First-principles data

With r2SCAN ΔSCF on r2SCAN+rVV10 geometries, we obtain for a surface Hf atom (bonded to 6 O, and to N of the adsorbate; 1.8 Å below the adsorbate-free surface's top heavy atom; one of 2 alike) beside the adsorbed product of the step O-H* + ZrCp(NMe2)3 → O-Zr(C5H5)(NMe2)2* + HNMe2 on hydroxylated monoclinic HfO2(-111), with 2.3 terminal OH and 2.3 bridging OH per nm² (coverage 0.76 per nm²) (remark: its lab check passed, but had no case like this; the product may have lower forms; less sure for a transition metal in a compound) a Hf 4f7/2 core-level shift with respect to the substrate line of 0.00 eV, a Hf 4f7/2 CLS in the initial-state approximation, relative to the substrate peak of 0.03 eV and a ΔBE_final(Hf 4f7/2) vs. substrate peak of -0.03 eV.